DFT results

DFT-PBEsol run on MgO₈W₂Zn (space group P2), +2% biaxial strain in the (001) plane, other dimensions held finished: CBM effective mass = 1.52 m_0
DFT-PBEsol run on Ga5AlP6 (space group C222), +2.4% biaxial strain in the (001) plane, other dimensions held (remark: doubtful) finished: CBM effective mass = 0.32 m_0
DFT-PBE run on paraelectric LiNbO3 (space group R-3c), at 4 GPa finished: CBM effective mass = 0.58 m_0
PBE+D3(BJ) run on GaIn₃Te₄ (space group P3m1), -3% biaxial strain in the (0001) plane, other dimensions held finished: CBM effective mass = 0.29 m_0
DFT-PBEsol run on Ge₂O₈SiSn (space group P3), at 10 GPa finished: CBM effective mass = 0.65 m_0
WC run on Al₄CdO₇ (space group C2/c) finished: CBM effective mass = 0.40 m_0
DFT-PBEsol run on H₂O₅SZn (space group P1̄), -1.2% biaxial strain in the (100) plane finished: CBM effective mass = 0.49 m_0
DFT-PBE run on AgAlO₈Pt₃ (space group R3m), -1% biaxial strain in the (0001) plane finished: CBM effective mass = 1.01 m_0
PBEsol+D3 run on anhydrous calcium sulfate (space group F4̄3m), at 1 GPa finished: CBM effective mass = 0.71 m_0
DFT-PBEsol run on CdGePbSe₄ (space group I4̄) finished: CBM effective mass = 0.69 m_0
DFT-PBEsol run on Be₂F₆Zn (space group C222), +2.4% biaxial strain in the (001) plane finished: CBM effective mass = 0.79 m_0
DFT (LDA) run on AlGa₂O₆Sc (space group R3), -0.75% biaxial strain in the (0001) plane finished: CBM effective mass = 0.40 m_0
DFT-PBEsol run on CdMg₃O₆Zn₂ (space group Cm), +3% uniaxial strain along [010], other dimensions held (remark: doubtful: the differences between the cells may be largely numerical noise or rounding) finished: CBM effective mass = 0.24 m_0
DFT-PBEsol run on Na₃NbS₄ (space group P4̄3m) finished: CBM effective mass = 2.37 m_0
DFT-PBEsol run on Ga2AlN3 (space group Immm), -0.5% uniaxial strain along [001] finished: CBM effective mass = 0.29 m_0
PBEsol+D3 run on Ga₄S₃Se (space group P3m1), +1.5% biaxial strain in the (0001) plane, other dimensions held finished: CBM effective mass = 0.16 m_0
DFT (LDA) run on AlGaO3 (space group R3c), +0.5% uniaxial strain along [0001] finished: CBM effective mass = 0.35 m_0
PBE+D3(BJ) run on BiSbSTe2 (space group R3m), +2% biaxial strain in the (0001) plane, other dimensions held finished: CBM effective mass = 0.20 m_0
TPSS run on K4ZnP2 (space group C2221), +3% biaxial strain in the (001) plane finished: CBM effective mass = 0.26 m_0
mBJ run on HfO₈Si₂Sn (space group I4̄m2) finished: CBM effective mass = 0.50 m_0
DFT-r2SCAN run on magnesium monoxide (space group Fm3̄m) finished: CBM effective mass = 0.35 m_0
DFT-PBEsol run on Hf₂O₈SnZr (space group Pmm2) finished: CBM effective mass = 0.44 m_0
DFT-PBE run on Ba₂O₉PbTi₃ (space group P4/mmm) finished: CBM effective mass = 0.61 m_0
DFT-PBE run on dirubidium trisulfide (space group Cmc2₁), on the lattice of K2S3 finished: CBM effective mass = 0.56 m_0